Calculated properties

At the DFT (PBE) level, MgCdS2 (R3m) (+3% biaxial strain in the (10-10) plane, other dimensions held) shows a strain energy E_s of 16.37 meV atom⁻¹ and a mean in-plane stress (negative in compression) of 3.255 GPa.

At the rigid-ion Morse (force field) level, Li2SiO3 (Cmc21, No. 36) ((100) in-plane biaxial strain of -1.6%) shows a strain energy E_s of 2.393 meV atom⁻¹ and a mean in-plane stress (negative in compression) of -2.399 GPa.

At the DFT (r2SCAN) level, orthorhombic Ti3Sn ([010] axis strained uniaxially by +2%) shows a calculated E_gap of 0.00 eV.

At the DFT (PBE) level, ScBi2FeO6 (C2/m, No. 12) (remark: doubtful: it includes the strain energy of another functional's geometry) shows a formation enthalpy of -1.60 eV per atom.

At the DFT (PBE) level, HfTiGe2 (Pmma, No. 51) ((001) in-plane biaxial strain of +1.5%) shows a unit-cell parameter a of 7.730 Å, a lattice parameter b of 3.891 Å, a unit cell dimension c of 4.746 Å, a density of 8.645 g/cm^3, a mean NN distance of 2.743 Å and a minimum distance from Hf to its nearest neighbors of 2.743 Å.

At the SevenNet-0 (machine-learned potential) level, TaVN2 (P3m1, No. 156) shows a wavenumber of the lowest-lying optical phonon at the Brillouin zone centre (negative if imaginary) of 33.98 cm⁻¹.

According to DFT (PBEsol), a nanosheet of Ge2SSe (both in-plane lattice constants changed by +2%) has an electron affinity of 3.51 eV.

At the hybrid DFT (HSE06) level, a nanosheet of SnSiS2Se2 (remark: doubtful) shows a valence band maximum below the vacuum level of 6.57 eV.

At the DFT (PBEsol) level, Pt3PdGeSi3 (Pm, No. 6) ((010) in-plane biaxial strain of +1.5%) shows a V/N of 15.4 Å³/atom.

At the PET-OMAD-S (machine-learned potential) level, Cd4S2SeTe (Cmmm, No. 65) shows a wavenumber of the lowest-lying optical phonon at the Brillouin zone centre (negative if imaginary) of -26.31 cm⁻¹.

According to DFT (LDA), CaF2-type NiSi2 (+1.8% shear deformation between [001] and [110]) has an average DOS within approximately ±0.2 eV of the Fermi level of 0.296 states/eV per atom and an average Fermi velocity of 6.646 10⁵ m/s.

According to rev-vdW-DF2, L12 Pd3Pt has a ν_VRH of 0.386, a polycrystalline longitudinal sound velocity of 4.396 km s⁻¹, a transverse sound velocity v_t of the polycrystalline aggregate of 1.892 km s⁻¹ and a Debye temperature from elastic constants of 258.1 K.